| Crystal | System | Functional | Remark | Result |
|---|---|---|---|---|
| zero-bias junction of w-Ga0.67Sc0.33N(0001) with C-terminated TaC(111) on both sides | film thickness 8 cation planes, less abundant cation ordered in zigzag chains, rock-salt-structured TaC strained in-plane to match the film, atomically sharp interfaces, single-domain state | r2SCAN+rVV10 | not checked against measurements | out-of-plane electric field in the film (negative if it opposes the polarization) 1.8 MV/cm |
| polar o-phase (Pca21) Hf0.5Zr0.5O2 (001) layer between two grounded Si-terminated CoSi2 (001) contacts | 8 cation planes thick, ordered alloy, fluorite-type CoSi2 strained to fit the film, abrupt single-domain model, polarization counted from cubic fluorite, with 1/2 N added for each outermost cation at its top interface, polarized away from the top interface | r2SCAN+rVV10 | not checked against measurements; the electrode is strained by up to 5.1% | out-of-plane electric field in the film (negative if it opposes the polarization) 1.9 MV/cm |
| ferroelectric Pca2_1 HfO2(001) film sandwiched between Ru(0001) electrodes under short-circuit conditions | monodomain layer 8 cation planes thick, abrupt junctions, hcp Ru strained to be commensurate with it, P taken as the difference from cubic fluorite | LDA on r2SCAN+rVV10 geometries | not checked against measurements; the electrode is strained by up to 6.4% | out-of-plane electric field in the film (negative if it opposes the polarization) 2.6 MV/cm |
| ferroelectric o-phase (Pca21) Hf0.5Zr0.5O2 (001) layer between two grounded Ti-terminated TiN (111) contacts | 8 cation planes thick, ordered alloy, rock-salt TiN strained to fit the film, abrupt single-domain model, polarization counted from cubic fluorite, with 1/2 O removed and 1/2 N added for each outermost cation at its top interface, polarized away from the top interface | TASK on r2SCAN+rVV10 geometries | not checked against measurements; the film became distorted at an interface | out-of-plane electric field in the film (negative if it opposes the polarization) -4.7 MV/cm |
| ferroelectric Pca2_1 Hf0.5Zr0.5O2(001) film sandwiched between W(110) electrodes under short-circuit conditions | 8 cation planes thick, ordered alloy, bcc W strained to fit the film, abrupt single-domain model, polarization counted from cubic fluorite, with 1/2 O removed and 1/2 N added for each outermost cation at its top interface, polarized away from the top interface | TASK on r2SCAN+rVV10 geometries | not checked against measurements | out-of-plane electric field in the film (negative if it opposes the polarization) 2.8 MV/cm |
| a shorted capacitor of wurtzite Al0.67Sc0.33N (0001) between Pt(111) electrodes | 8 cation planes thick, ordered alloy with zigzag chains of the rarer cation, fcc Pt strained to fit the film, abrupt single-domain model, with Al in place of the metal of the electrode's first plane at its top interface, polarized toward the top interface | PBEsol on r2SCAN+rVV10 geometries | not checked against measurements; an electrode reconstructed | out-of-plane electric field in the film (negative if it opposes the polarization) -2.1 MV/cm |
| a shorted capacitor of polar (Pca21) Hf0.5Zr0.5O2 (001) on Ti-ended TiN(111) and under Pd(111) | 8 cation planes thick, ordered alloy, rock-salt TiN and fcc Pd strained to fit the film, abrupt single-domain model, polarization counted from cubic fluorite, polarized away from the top interface | PBEsol on r2SCAN+rVV10 geometries | not checked against measurements; the top electrode is strained by up to 5.4%; the film became distorted at an interface | out-of-plane electric field in the film (negative if it opposes the polarization) -8.7 MV/cm |
| a shorted capacitor of tetragonal (P4mm) BaTiO3 (001) between Pt(001) electrodes | 17 cation planes thick, ending in TiO2, fcc Pt strained to fit the film, abrupt single-domain model, with Nb in place of all the outermost cations at its top interface, polarized toward the top interface | LDA on r2SCAN+rVV10 geometries | not checked against measurements; a band edge may be pinned at the Fermi level | out-of-plane electric field in the film (negative if it opposes the polarization) 0.5 MV/cm |
| ferroelectric Pca2_1 ZrO2(001) film sandwiched between W(110) electrodes under short-circuit conditions | monodomain film of 8 cation layers, body-centered cubic tungsten strained to match it, abrupt interfaces, cubic fluorite as the nonpolar reference | TASK on r2SCAN+rVV10 geometries | not checked against measurements | out-of-plane electric field in the film (negative if it opposes the polarization) 2.1 MV/cm |
| short-circuited Pt(111)/Hf0.5Zr0.5O2(111)/Pt(111) capacitor with the film in the ferroelectric Pca2_1 phase | 6 cation planes thick, ordered alloy, fcc Pt strained to fit the film, abrupt single-domain model, polarization counted from cubic fluorite, with 1/2 O added for each outermost cation at its top interface, polarized toward the top interface | r2SCAN+rVV10 | not checked against measurements; an electrode reconstructed; the film became distorted at an interface | out-of-plane electric field in the film (negative if it opposes the polarization) 6.4 MV/cm |
| a shorted capacitor of monoclinic (P21/c) HfO2 (001) between RuAl(110) electrodes | 8 cation planes thick, clamped to the polar phase's lattice, twofold axis a along the polar phase's long axis, CsCl-type RuAl strained to fit the film, abrupt single-domain model | RPBE on r2SCAN+rVV10 geometries | not checked against measurements | out-of-plane electric field in the film (magnitude) 0.3 MV/cm |
| a shorted capacitor of polar (Pca21) Hf0.5Zr0.5O2 (001) between Mo(110) electrodes | 8 cation planes thick, ordered alloy, bcc Mo strained to fit the film, abrupt single-domain model, polarization counted from cubic fluorite, with Mo in place of all the outermost cations and 1 O added for each outermost cation at its top interface, polarized toward the top interface | PBEsol on r2SCAN+rVV10 geometries | not checked against measurements | out-of-plane electric field in the film (negative if it opposes the polarization) 3.5 MV/cm |
| zero-bias junction of w-Al0.67Sc0.33N(0001) with Ti-terminated TiN(111) on both sides | 8 cation planes thick, ordered alloy with zigzag chains of the rarer cation, rock-salt TiN strained to fit the film, single domain, with Si in place of all the outermost cations at its top interface, polarized away from the top interface | LDA on r2SCAN+rVV10 geometries | not checked against measurements; the electrode is strained by up to 5.6%; an interface reacted; carriers spilled into the film in r2SCAN+rVV10, so barriers and fields reflect a pinned band edge, not the interface | out-of-plane electric field in the film (negative if it opposes the polarization) 11.8 MV/cm |
| ferroelectric Pca2_1 Hf0.5Zr0.5O2(001) film sandwiched between Ag(110) electrodes under short-circuit conditions | single-domain ordered-alloy film of 8 cation layers, abrupt interfaces, fcc-Ag coherently strained to the film, cubic fluorite as the polarization reference | r2SCAN+rVV10 | not checked against measurements; the electrode is strained by up to 6.8%; an electrode reconstructed | out-of-plane electric field in the film (negative if it opposes the polarization) -2.7 MV/cm |
| a shorted capacitor of tetragonal (P4mm) KNbO3 (001) between Pt(001) electrodes | 16 cation planes thick, ending in NbO2 below and KO above, fcc Pt strained to fit the film, abrupt single-domain model, polarized toward the top interface | TASK on r2SCAN+rVV10 geometries | not checked against measurements; a band edge is near the Fermi level in r2SCAN+rVV10, so carriers may spill into the film | out-of-plane electric field in the film (negative if it opposes the polarization) 0.0 MV/cm |
| a shorted capacitor of wurtzite Al0.86B0.14N (0001) between Cu(111) electrodes | 8 cation planes thick, ordered alloy with zigzag chains of the rarer cation, fcc Cu strained to fit the film, abrupt single-domain model | RPBE on r2SCAN+rVV10 geometries | not checked against measurements; the electrode is strained by up to 6.1% | out-of-plane electric field in the film (negative if it opposes the polarization) -3.3 MV/cm |
| a shorted capacitor of wurtzite Al0.67Sc0.33N (0001) on Mo(110) and under W(110) | 8 cation planes thick, ordered alloy with zigzag chains of the rarer cation, bcc Mo and bcc W strained to fit the film, abrupt single-domain model, polarized away from the top interface | PBEsol on r2SCAN+rVV10 geometries | not checked against measurements | out-of-plane electric field in the film (negative if it opposes the polarization) 2.4 MV/cm |
| wurtzite-phase ZnO (0001) layer between two grounded Hf (0001) contacts | 8 cation monolayers, hcp Hf strained to match the film in-plane, single-domain | PBEsol on r2SCAN+rVV10 geometries | not checked against measurements; an interface reacted; sensitive to the k-mesh; a band edge is near the Fermi level in r2SCAN+rVV10, so carriers may spill into the film | out-of-plane electric field in the film (negative if it opposes the polarization) 1.2 MV/cm |
| short-circuited Pt(111)/wurtzite AlN(0001)/Pt(111) capacitor | 8 cation planes thick, fcc Pt strained to fit the film, abrupt single-domain model, with 2/3 N added for each outermost cation at its top interface, polarized away from the top interface | RPBE on r2SCAN+rVV10 geometries | not checked against measurements; an electrode reconstructed | out-of-plane electric field in the film (negative if it opposes the polarization) -1.8 MV/cm |
| ferroelectric Pca2_1 HfO2(001) film sandwiched between Hf(0001) electrodes under short-circuit conditions | monodomain layer 8 cation planes thick, abrupt junctions, hcp Hf strained to be commensurate with it, P taken as the difference from cubic fluorite | r2SCAN+rVV10 | not checked against measurements; the electrode is strained by up to 5.6% | out-of-plane electric field in the film (negative if it opposes the polarization) 3.5 MV/cm |
| TiB2(0001)/w-Zn0.67Mg0.33O(0001)/TiB2(0001) junction in short circuit with B termination of both electrodes | thickness 8 cation layers, zigzag-chain ordering of the minority cation, TiB2 in the AlB2 structure strained to the film's in-plane lattice, single domain, abrupt interfaces | RPBE on r2SCAN+rVV10 geometries | not checked against measurements; the electrode is strained by up to 7.3%; an electrode reconstructed; carriers spilled into the film in r2SCAN+rVV10, so barriers and fields reflect a pinned band edge, not the interface | out-of-plane electric field in the film (negative if it opposes the polarization) 12.2 MV/cm |
| short-circuited Ir(111)/Hf0.5Zr0.5O2(111)/Ir(111) capacitor with the film in the ferroelectric Pca2_1 phase | 6 cation planes thick, ordered alloy, fcc Ir strained to fit the film, abrupt single-domain model, polarization counted from cubic fluorite, with 1/2 F added for each outermost cation at its top interface, polarized away from the top interface | PBEsol on r2SCAN+rVV10 geometries | not checked against measurements | out-of-plane electric field in the film (negative if it opposes the polarization) -0.2 MV/cm |
| short-circuited Mo(110)/wurtzite Al0.67Sc0.33N(0001)/Mo(110) capacitor | 8 cation planes thick, ordered alloy with zigzag chains of the rarer cation, at -1% biaxial strain, bcc Mo strained to fit the film, abrupt single-domain model | TASK on r2SCAN+rVV10 geometries | not checked against measurements; the electrode is strained by up to 5.3% | out-of-plane electric field in the film (negative if it opposes the polarization) -0.7 MV/cm |
| a shorted capacitor of wurtzite Ga0.67Sc0.33N (0001) between B-ended TiB2(0001) electrodes | 8 cation planes thick, ordered alloy with zigzag chains of the rarer cation, AlB2-type TiB2 strained to fit the film, single domain | RPBE on r2SCAN+rVV10 geometries | not checked against measurements; the electrode is strained by up to 5.3%; an electrode reconstructed; an interface reacted | out-of-plane electric field in the film (negative if it opposes the polarization) 4.8 MV/cm |
| zero-bias junction of w-Zn0.67Mg0.33O(0001) with N-terminated VN(111) on both sides | film thickness 8 cation planes, less abundant cation ordered in zigzag chains, rock-salt-structured VN strained in-plane to match the film, atomically sharp interfaces, single-domain state | PBEsol on r2SCAN+rVV10 geometries | not checked against measurements; an electrode reconstructed; a band edge may be pinned at the Fermi level | out-of-plane electric field in the film (negative if it opposes the polarization) 2.2 MV/cm |
| a shorted capacitor of polar (Pca21) ZrO2 (001) between Mo(110) electrodes | 8 cation planes thick, bcc Mo strained to fit the film, abrupt single-domain model, polarization counted from cubic fluorite, with 1/2 O added for each outermost cation at its top interface, polarized toward the top interface | RPBE on r2SCAN+rVV10 geometries | not checked against measurements | out-of-plane electric field in the film (negative if it opposes the polarization) -0.1 MV/cm |
| ferroelectric Pca2_1 HfO2(001) film sandwiched between Ta(110) electrodes under short-circuit conditions | monodomain film of 8 cation layers, body-centered cubic tantalum strained to match it, abrupt interfaces, cubic fluorite as the nonpolar reference | RPBE on r2SCAN+rVV10 geometries | not checked against measurements | out-of-plane electric field in the film (negative if it opposes the polarization) 3.9 MV/cm |
| ferroelectric orthorhombic (Pca2_1) ZrO2(001) sandwiched between IrAl(110) electrodes under short-circuit conditions | 8 cation monolayers, single-domain state, abrupt contacts to CsCl-type IrAl strained onto the film, P defined relative to centrosymmetric cubic fluorite | r2SCAN+rVV10 | not checked against measurements | out-of-plane electric field in the film (negative if it opposes the polarization) 2.2 MV/cm |
| ferroelectric Pca2_1 HfO2(001) film sandwiched between Mo(110) electrodes under short-circuit conditions | monodomain film of 10 cation layers, body-centered cubic molybdenum strained to match it, abrupt interfaces, cubic fluorite as the nonpolar reference | TASK on r2SCAN+rVV10 geometries | not checked against measurements | out-of-plane electric field in the film (negative if it opposes the polarization) 2.1 MV/cm |
| ferroelectric o-phase (Pca21) HfO2 (001) layer between two grounded N-terminated TiN (111) contacts | monodomain film of 8 cation layers, rocksalt TiN electrodes strained to the film lattice, sharp interfaces, P relative to cubic fluorite | LDA on r2SCAN+rVV10 geometries | not checked against measurements; an electrode reconstructed | out-of-plane electric field in the film (negative if it opposes the polarization) 10.2 MV/cm |
| short-circuited Ni(001)/wurtzite AlN(0001)/Ni(001) capacitor | 8-cation-plane slab, fcc Ni epitaxially strained to the slab, atomically abrupt contacts, no domain walls | PBEsol on r2SCAN+rVV10 geometries | not checked against measurements; the electrode is strained by up to 5.8% | out-of-plane electric field in the film (negative if it opposes the polarization) 0.6 MV/cm |
| zero-bias junction of w-Al0.75Y0.25N(0001) with N-terminated HfN(111) on both sides | film thickness 8 cation planes, less abundant cation ordered in zigzag chains, rock-salt-structured HfN strained in-plane to match the film, atomically sharp interfaces, single-domain state | PBEsol on r2SCAN+rVV10 geometries | not checked against measurements; an electrode reconstructed | out-of-plane electric field in the film (negative if it opposes the polarization) -4.0 MV/cm |